Calculated properties

compound	symmetry	case	method	remark	result
WCrSi4C6	P3m1	(0001) in-plane biaxial strain of +2.4%, no out-of-plane cell relaxation	DFT-PBEsol	doubtful	energy relative to the unstrained cell 20.15 meV/atom
Fe6Pt5Ni	Immm	-1% biaxial strain in the (100) plane	EAM (force field)	-	energy relative to the unstrained cell 1.062 meV/atom; mean in-plane stress, positive in tension -1.419 GPa
MnFe3Si4	R3	(0001) biaxial strain, ε = +1.6%	MACE-MPA-0 (machine-learned potential)	-	energy relative to the unstrained cell 6.121 meV/atom; mean in-plane stress, positive in tension 5.388 GPa
cubic KTaO3	-	(110) biaxial strain, ε = +0.5%	DFT-PBEsol	-	energy relative to the unstrained cell 0.692 meV/atom; mean in-plane stress, positive in tension 1.988 GPa
Ti2Sn3S5Se5	Cm	(001) biaxial strain, ε = +1.5%	PET-OMat-S+D3(BJ) (machine-learned potential)	-	energy relative to the unstrained cell 3.557 meV/atom; mean in-plane stress, positive in tension 1.690 GPa
CoPdNi2Si4	Pm	(001) in-plane biaxial strain of +3%, no out-of-plane cell relaxation	GFN1-xTB (tight binding)	-	energy relative to the unstrained cell 19.36 meV/atom; mean in-plane stress, positive in tension 6.852 GPa
La2GeCl2	R-3m	+2.4% biaxial strain in the (0001) plane	PET-MAD-S 1.6+D3(BJ) (machine-learned potential)	-	energy relative to the unstrained cell 7.985 meV/atom; mean in-plane stress, positive in tension 1.788 GPa
MgRhCo2C	P4/mmm	(001) biaxial strain, ε = +2.25%	SevenNet-0 (machine-learned potential)	-	energy relative to the unstrained cell 10.96 meV/atom; mean in-plane stress, positive in tension 6.323 GPa
ordered Sc0.2In0.6Al0.2N	Imm2	(001) in-plane biaxial strain of +3%, no out-of-plane cell relaxation	DFT-r2SCAN	-	energy relative to the unstrained cell 24.48 meV/atom; mean in-plane stress, positive in tension 8.733 GPa
SnCd2S2Se	I4mm	+1.5% biaxial strain in the (110) plane, other dimensions held	SevenNet-0 (machine-learned potential)	doubtful: it relaxed to a cell whose proportions differ from the given one's by over 8%	energy relative to the unstrained cell 3.237 meV/atom; mean in-plane stress, positive in tension 1.370 GPa
FeRh4AuGa2	P4/mmm	(001) biaxial strain, ε = -1.5%	DFT-PBEsol	-	energy relative to the unstrained cell 2.250 meV/atom; mean in-plane stress, positive in tension -1.737 GPa
Co5Pd4Ni	P3m1	+2% uniaxial strain along [1-100], other dimensions held	PET-OMat-S (machine-learned potential)	-	energy relative to the unstrained cell 4.257 meV/atom; uniaxial stress, positive in tension 5.196 GPa
NaBaLaBr6	P3	(0001) in-plane biaxial strain of +1%, no out-of-plane cell relaxation	DFT-PBEsol	-	energy relative to the unstrained cell 1.127 meV/atom; mean in-plane stress, positive in tension 0.634 GPa
Si2C3	Imma	(010) biaxial strain, ε = +1.6%	r2SCAN+D3(BJ)	-	energy relative to the unstrained cell 10.75 meV/atom; mean in-plane stress, positive in tension 9.634 GPa
RbErS2	R-3m	-2% uniaxial strain parallel to [1-100]	SevenNet-0 (machine-learned potential)	-	energy relative to the unstrained cell 2.077 meV/atom; uniaxial stress, positive in tension -1.201 GPa
V5RhIn2	P-4m2	+4.5% shear strain between [100] and [001]	PET-OMat-S (machine-learned potential)	-	energy relative to the unstrained cell 3.033 meV/atom; shear stress 1.405 GPa
L21 MnCo2Ge	-	(111) biaxial strain, ε = +1%	SevenNet-0 (machine-learned potential)	-	energy relative to the unstrained cell 1.435 meV/atom; mean in-plane stress, positive in tension 2.019 GPa
antiperovskite Ba3SnO	Pm-3m	(110) biaxial strain, ε = +3.6%	rSCAN	-	energy relative to the unstrained cell 20.30 meV/atom; mean in-plane stress, positive in tension 2.757 GPa
Ru2Co11NiZn2	I4/mmm	(001) biaxial strain, ε = -2%	PET-OMat-S (machine-learned potential)	-	energy relative to the unstrained cell 7.000 meV/atom; mean in-plane stress, positive in tension -4.891 GPa
Co2AlSi2	P-3m1	-3% biaxial strain in the (0001) plane	MACE-MPA-0 (machine-learned potential)	-	energy relative to the unstrained cell 24.38 meV/atom; mean in-plane stress, positive in tension -10.68 GPa
Ru7Pt	Fmm2	+2% axial strain along [010] at fixed cross-section	PET-MAD-S 1.6 (machine-learned potential)	-	energy relative to the unstrained cell 8.904 meV/atom; uniaxial stress, positive in tension 10.08 GPa
Sc7Ge2Te2	Imm2	+0.75% uniaxial strain along [001]	PET-MAD-S 1.6 (machine-learned potential)	-	energy relative to the unstrained cell 0.337 meV/atom; uniaxial stress, positive in tension 0.641 GPa
In8As7Sb	R3	+3% uniaxial strain along [11-20]	SevenNet-0 (machine-learned potential)	-	energy relative to the unstrained cell 2.800 meV/atom; uniaxial stress, positive in tension 1.066 GPa
ordered Ga0.625Al0.375Se0.625S0.375	P3m1	+1.5% uniaxial strain parallel to [1-100]	rev-vdW-DF2	-	energy relative to the unstrained cell 1.376 meV/atom; uniaxial stress, positive in tension 1.312 GPa
Ni3AgSn2Sb	Cm	+3% biaxial strain in the (100) plane, other dimensions held	MACE-MPA-0 (machine-learned potential)	-	energy relative to the unstrained cell 18.96 meV/atom; mean in-plane stress, positive in tension 5.247 GPa
HgZn3S3Te	R3m	+1.6% biaxial strain in the (0001) plane, other dimensions held	N12	-	energy relative to the unstrained cell 3.887 meV/atom; mean in-plane stress, positive in tension 1.987 GPa
MgCu2WN4	I-42m	-1.5% uniaxial strain along [100]	PET-MAD-S 1.6 (machine-learned potential)	-	energy relative to the unstrained cell 0.649 meV/atom; uniaxial stress, positive in tension -1.251 GPa
ordered Sn0.5Ge0.5Se0.125S0.125Te0.75	P-1	(001) biaxial strain, ε = +2.4%	PET-MAD-S 1.6 (machine-learned potential)	-	energy relative to the unstrained cell 8.584 meV/atom; mean in-plane stress, positive in tension 1.989 GPa
AlSe	-	sheet, +1% biaxial strain in its plane	DFT-r2SCAN	-	energy relative to the unstrained cell 1.846 meV/atom; mean in-plane stress, positive in tension 0.983 N/m
α-Mg2C3	-	(001) biaxial strain, ε = +1%	rSCAN	-	energy relative to the unstrained cell 1.453 meV/atom; mean in-plane stress, positive in tension 2.137 GPa
CaSnO3	R-3	+0.75% shear strain between [0001] and [1-100]	DFT-r2SCAN	-	energy relative to the unstrained cell 0.140 meV/atom; shear stress 0.456 GPa
B11 TiAg	-	+1.6% axial strain along [110] at fixed cross-section	EAM (force field)	-	energy relative to the unstrained cell 1.579 meV/atom; uniaxial stress, positive in tension 1.683 GPa